compound & symmetry & system & theory & remark & work function [eV] \\
\hline
Ti2TaAl3 & Cmmm & (010) surface, 17.8 Å film & DFT-HSE06 & - & 4.0 \\
InPdPtY & - & (110) slab, thickness ~12 Å, Al replacing the outermost In atoms & DFT-HSE06 & - & 3.4 \\
Hf2TaMoSi2 & Pmn21 & (100) surface, 5.3 Å film & DFT (LDA) & - & 4.2 \\
tetragonal CuHfNi2 (100) surface & I4/mmm & slab thickness = 7.5 Å & AM05 & - & 3.8 \\
Ca5Zn4Ga & P4/mmm & (110) surface, 10.2 Å film & DFT-PBEsol & - & 3.1 \\
rhombohedral Pb5Se2Te3 (11-20) surface & R-3m & slab thickness = 6.7 Å & DFT-PBEsol & doubtful & 4.4 \\
UCu2Ge2 & I4/mmm & (100) surface, 6.0 Å film & PBEsol+SOC & - & 4.2 \\
tetragonal Al4NiRh2Ru (110) surface & P4mm & slab thickness = 4.2 Å & DFT-HSE06 & - & 4.7 \\
trigonal Cu2Ga2MgSr (11-20) surface & P-3m1 & slab thickness = 6.4 Å & DFT-r2SCAN & - & 3.8 \\
Ni8Al & I4/mmm & (001) surface, 5.2 Å film & HISS & doubtful: the cells may be in different spin or electronic states, so their differences needn't come from the stated change & 4.1 \\
monoclinic Cr2S4Zr (001) surface & C2/m & slab thickness = 10.8 Å & DFT-HSE06 & - & 4.6 \\
tetragonal Ag7Cu3 (110) surface & P4/mmm & slab thickness = 4.0 Å & DFT-HSE06 & - & 4.3 \\